HISS predicts that interstitial fluorine in m-hafnium dioxide (net magnetization 2 μB (q = +1), 1 μB (q = 0), metastable geometry for q = 0) (remark: the same atoms are lower as another defect; from an extrapolated curve; such barriers missed their lab check, and real ones can be far lower) has a classical thermal barrier for electron capture from the 1D configuration-coordinate model, starting charge state +1 of 2.09 eV and a ΔE<sub>b</sub> for e⁻ capture (Marcus), initial charge state +1 of 2.23 eV.
DFT-r2SCAN gives substitutional iridium on the silicon site in 4H-carborundum (at a hexagonal (h) Si lattice site, total spin moment 2 μB in the -1 charge state and 3 μB in the -2 charge state) (remark: such barriers missed their lab check, and real ones can be far lower) a classical thermal barrier for electron capture from the 1D configuration-coordinate model, starting charge state -1 of 0.01 eV and a ΔE<sub>b</sub> for e⁻ capture (Marcus), initial charge state -1 of 0.01 eV.
DFT-r2SCAN gives zinc on the indium site in indium gallium zinc oxide [P2/m] (with an ordered cation distribution, In sublattice site surrounded by 6 O at 2.19 Å on average, net spin moment 1 μB when the charge is 0 and 0 μB when it is -1, in a metastable geometry when it is -1) (remark: such barriers missed their lab check, and real ones can be far lower) a classical thermal barrier for electron capture from the 1D configuration-coordinate model, starting charge state 0 of 0.50 eV.
HISS gives interstitial germanium in elemental silicon-I (net magnetization 1 μB (q = +1), 0 μB (q = 0), metastable geometry for q = 0) (remark: one charge is never the lowest (negative U); the carrier changes its orbital on the way; one vibration describes it poorly; from an extrapolated curve; such barriers missed their lab check, and real ones can be far lower) a classical thermal barrier for electron capture from the 1D configuration-coordinate model, starting charge state +1 of 0.08 eV.
DD-r2SCAN predicts that substitutional rhenium on the silicon site in β-trisilicon tetranitride [P6<sub>3</sub>/m] (net magnetization 1 μB (q = -4), 2 μB (q = -5), metastable geometry for q = -4) (remark: one charge is never the lowest (negative U); a lower electronic state was found; an unsure charge correction; such barriers missed their lab check, and real ones can be far lower) has a classical thermal barrier for electron capture from the 1D configuration-coordinate model, starting charge state -4 of 0.73 eV and a ΔE<sub>b</sub> for e⁻ capture (Marcus), initial charge state -4 of 0.75 eV.
HISS gives interstitial tungsten in wurtzite gallium(III) nitride [P6<sub>3</sub>mc] (net magnetization 1 μB (q = +3), 2 μB (q = +2), metastable geometry for q = +3) (remark: the carrier changes its orbital on the way; from an extrapolated curve; such barriers missed their lab check, and real ones can be far lower) a height of the crossing point above the initial-state minimum in the configuration coordinate diagram, hole capture at q = +2 of 0.30 eV.
DFT-r2SCAN predicts that substitutional rhenium on the zirconium site in monoclinic zirconium oxide (M<sub>tot</sub> = 0 μ_B at q = +3, M<sub>tot</sub> = 1 μ_B at q = +2) (remark: the host also self-traps holes; such barriers missed their lab check, and real ones can be far lower) has a height of the crossing point above the initial-state minimum in the configuration coordinate diagram, hole capture at q = +2 of 0.01 eV and a nonradiative hole capture barrier in the Marcus approximation, charge state +2 before capture of 0.01 eV.
DFT-HSE06 predicts that interstitial Na in α-quartz SiO2 [P3221] (net spin 0 μB at charge +1 and 1 μB at charge 0) (remark: one charge is never the lowest (negative U); one vibration describes it poorly; from an extrapolated curve; such barriers missed their lab check, and real ones can be far lower) has a classical thermal barrier for electron capture from the 1D configuration-coordinate model, starting charge state +1 of 0.60 eV, a ΔE<sub>b</sub> for e⁻ capture (Marcus), initial charge state +1 of 0.55 eV and a nonradiative hole capture barrier in the Marcus approximation, charge state 0 before capture of 1.62 eV.
DD-r2SCAN gives interstitial carbon in monoclinic gallia (M<sub>tot</sub> = 0 μ_B at q = +4, M<sub>tot</sub> = 1 μ_B at q = +3) (remark: one charge is never the lowest (negative U); from an extrapolated curve; such barriers missed their lab check, and real ones can be far lower) a classical thermal barrier for electron capture from the 1D configuration-coordinate model, starting charge state +4 of 0.01 eV and a ΔE<sub>b</sub> for e⁻ capture (Marcus), initial charge state +4 of 0.00 eV.